First-principles data

Task: estimate the RPBE result for TiVO4 [Cmmm, no. 65].
Answer: net magnetic moment μ 0.2 μB per atom